Simulation summary

- H_i point defect near the interface of a-HfO2 on a-Al2O3, 2.7 Å into the amorphous HfO2 from interface 1, bonded to 1 O at charge +1, bonded to 2 Hf at charge -1: HISS (remark: one site in one model; shallow levels aren't counted; includes a wider rearrangement of the stack; its depth differs with its charge) stable charge state q at EF = EV (amorphous HfO2) 1 e, stable charge state at the CBM of amorphous HfO2 -1 e